| Crystal | Symmetry | System | Method | Remark | Result |
|---|---|---|---|---|---|
| MoSi2-type Ti2Pd | I4/mmm | Hf substituting for Ti, 1 in 18 | hybrid DFT (HSE06) | - | substitution energy 0.1 eV |
| ordered Sb2S0.5Te2.5 | Cm, #8 | two-dimensional (2D) nanosheet, 3 ML | r2SCAN+D3(BJ) | doubtful | ionisation energy 4.4 eV |
| Cd3Sn3WO12 | R3, #146 | neutral cadmium antisite on the tin site, supercell of 38 atoms | DFT (PBEsol) | - | total spin magnetic moment of the cell 0.006 Bohr magnetons; max. atomic spin moment ms 0.099 Bohr magnetons |
| HfSbS4 | - | phosphorus substituting for sulfur (next to 2 Hf and 1 Sb) in a sheet, 1 out of 24 | HSEsol | doubtful | vacuum work function 6.0 eV |
| CoPt2Cu2 | R3m, #160 | - | hybrid DFT (HSE06) | - | near-Fermi-level density of states (DOS, window half-width ≈ 0.2 eV) 0.343 states/eV per atom; spin polarisation of the electronic states near the Fermi level -20.46 %; max. atomic spin moment ms 2.235 Bohr magnetons |
| Sc6Ga2O | Fm-3m | - | DFT (r2SCAN) | - | cell parameter a 8.740 angstrom |
| Cd5ZnO6 | C2/m | (010) surface, 4.9 Å film | HISS | - | surface energy per unit area 1.5 J/m^2 |
| WPd12In3 | P4/mmm, #123 | neutral indium antisite on the palladium site (site 1 of 5), 32 atoms per supercell, pure elements as reference | hybrid DFT (HSE06) | doubtful: it includes the strain energy of another functional's geometry | E_f 0.8 eV |
| Sr2TaNbO6 | P4/mmm | neutral Ta vacancy, 40-atom cell, from the pure elements | DFT (PBEsol) | doubtful | E_f 1.8 eV |
| Ca6YSe8 | I4/mmm | Hf substituting for Ca, 1 in 12 | DFT (r2SCAN) | - | substitution energy -1.1 eV |
| Sn2PtS6 | C2/m, #12 | - | SevenNet-0+D3(BJ) (machine-learned potential) | without LO-TO splitting | highest optical phonon frequency at Γ 327 cm-1 |
| Rb2AgBiCl6 | I4/m | (100) surface, 3.7 Å film | DFT (PBEsol) | - | surface energy per unit area 0.3 J/m^2 |
| V3Ni | Pm-3n, #223 | molybdenum substituting for vanadium, 1 out of 24 | r2SCAN+SOC | doubtful: it includes the strain energy of another functional's geometry | substitution energy 0.4 eV |
| MoPd2 | R-3m, #166 | (0001) face, d_slab = 6.7 Å | BLYP | - | surface energy per unit area 0.7 J/m^2 |
| V5Se4 | I4/m, #87 | cobalt substituting for vanadium (12-fold site), 1 out of 15 | DFT (PBEsol) | - | cell parameter a 9.107 angstrom; c lattice constant 3.314 angstrom; average distance from the dopant site to its 12 nearest neighbors 2.619 angstrom; volume change per atom -0.382 % |
| BaRu2Ge2 | Fddd, #70 | (100) face, d_slab = 11.0 Å | AM05 | - | near-Fermi-level density of states (DOS, window half-width ≈ 0.2 eV) 0.699 states/eV per atom |
| CaYSe2F | P4/nmm, #129 | (100) face, d_slab = 4.0 Å | hybrid DFT (HSE06) | doubtful: it includes the strain energy of another functional's geometry | surface energy per unit area 0.4 J/m^2 |
| Rb2HOCl | P21/m, #11 | (010) face, d_slab = 4.4 Å | DFT (r2SCAN) | - | surface energy per unit area 0.3 J/m^2 |
| RuPtNi2Al4 | P4mm, #99 | - | MS0 | - | near-Fermi-level density of states (DOS, window half-width ≈ 0.4 eV) 0.359 states/eV per atom |
| Mn2VGeN | I4/mcm, #140 | - | PBEsol+DMFT | doubtful: the result may owe much to the strain of another method's geometry | largest local d moment surviving at long times in the paramagnet 2.634 Bohr magnetons; highest instantaneous on-site magnetic moment of the d electrons 3.071 Bohr magnetons |
| RuFeIrSi | F-43m, #216 | - | hybrid DFT (HSE06) | - | near-Fermi-level density of states (DOS, window half-width ≈ 0.2 eV) 0.361 states/eV per atom; spin polarisation of the electronic states near the Fermi level -34.21 %; max. atomic spin moment ms 3.603 Bohr magnetons |
| Co2PtNi9 | P4/mmm | Cu substituting for Ni (site 1 of 4), 11.1% Cu | DFT (PBEsol) | - | cell parameter a 3.525 angstrom; c lattice constant 10.53 angstrom; average distance from the dopant site to its 12 nearest neighbors 2.482 angstrom; volume change per atom 0.718 % |
| TiNbV4 | F-43m, #216 | - | DFT (PBEsol) | - | near-Fermi-level density of states (DOS, window half-width ≈ 0.4 eV) 1.574 states/eV per atom |
| MnNi5 | P-62m, #189 | (10-10) face, d_slab = 7.4 Å | DFT (PBEsol) | - | near-Fermi-level density of states (DOS, window half-width ≈ 0.2 eV) 1.583 states/eV per atom; spin polarisation of the electronic states near the Fermi level -54.28 %; max. atomic spin moment ms 3.078 Bohr magnetons |
| ScPdIn2 | C2/m, #12 | - | DFT (PBEsol) | - | near-Fermi-level density of states (DOS, window half-width ≈ 0.4 eV) 0.581 states/eV per atom |
| V3CrMn | Cmcm, #63 | (001) face, d_slab = 6.1 Å | PET-OMat-S (machine-learned potential) | - | surface energy per unit area 2.9 J/m^2 |
| CoNi2Al2 | I4/mmm | - | hybrid DFT (HSE06) | - | calculated bandgap 0.0 eV |
| Ga7P6Sb | R3m, #160 | neutral gallium vacancy (site 6 of 7), 42 atoms per supercell, pure elements as reference | PET-OMat-S (machine-learned potential) | - | E_f 3.7 eV |
| RhNiCu4 | P4/mmm, #123 | - | DFT (LDA) | - | near-Fermi-level density of states (DOS, window half-width ≈ 0.4 eV) 0.909 states/eV per atom |
| ScCo4Sb2 | P42/mnm | (100) surface, 3.6 Å film | hybrid DFT (HSE06) | - | magnetization M 1.1 μ_B/atom |
| Zn2PBr | P-4m2, #115 | neutral bromine vacancy, 32 atoms per supercell, pure elements as reference | DFT (PBEsol) | - | E_f 3.7 eV |
| Ag8In3 | C2/m | (100) surface, 13.5 Å film | DFT (LDA) | - | calculated bandgap 0.0 eV |